Formula & Space group & Theory & E$_{f}$ [eV per atom] \\
\hline
Cs4RbSiBiAs2 & P21/m & DFT-r2SCAN & -0.53 \\
Sc2Mg3Ga6Al9 & R-3m & DFT-r2SCAN & -0.19 \\
PbBiSbTe & R3m & DFT-r2SCAN & -0.23 \\
BaSi(PO$_{4}$)$_{2}$ & C2/m, monoclinic & DFT-r2SCAN & -2.83 \\